Computed values

AgNCO [P2_1/m], Be(N) defect, 1 of 12 replaced / LMBJ / net spin moment of the cell 1 μB / largest spin moment on one atom 0.185 μB
KAuH3 [I4/mmm], Sr(K) defect, 1 of 8 replaced / PBEsol (remark: doubtful) / net spin moment of the cell 0.282 μB / largest spin moment on one atom 0.012 μB
YGe2NbO8 [I-4m2], Al(Ge) defect (site 1 of 2), 1 of 8 replaced / PBEsol (remark: doubtful: the moment doesn't fit the electron count, so bands are partly filled on this k-mesh) / net spin moment of the cell 0.801 μB / largest spin moment on one atom 0.036 μB
α-GeTe [R3m], germanium-site vanadium, 1 of 16 replaced / SCAN / net spin moment of the cell 3 μB / largest spin moment on one atom 2.509 μB
akimotoite (MgSiO3) [R-3], W substituting for Si, 1 in 8 / optB86b-vdW / net spin moment of the cell 1.999 μB / largest spin moment on one atom 1.611 μB
delta-SrSiO3, Cr(Si) defect (site 3 of 3), 1 of 6 replaced / PBEsol / net spin moment of the cell 2 μB / largest spin moment on one atom 1.476 μB
SrHgO2 [R-3m], Ag(Hg) defect, 1 of 7 replaced / MS1 / net spin moment of the cell 1 μB / largest spin moment on one atom 0.296 μB
Ti3VTe6 [R-3], neutral vanadium antisite on the titanium site (6-fold site), 30-site supercell / HSE06 (remark: doubtful) / net spin moment of the cell 7.814 μB / largest spin moment on one atom 2.531 μB